Computed values

carbon at the coincidence-lattice interface of molybdenum (110) with the nitrogen-terminated (0001) face of WC-type TaN, 1.05 nm² of interface per solute atom, surface cell ratio 15:14, relative rotation 0.4°, residual TaN strain 1.4% / -0.7% by GGA-PBEsol (remark: the same calculation in r2SCAN missed its lab check; an idealized interface, with no sites tried inside the TaN; the fracture surfaces are metastable) -> Rice-Wang ΔW$_{sep}$ per solute, solute retained on the cleaved Mo surface (< 0 embrittling) 0.09 eV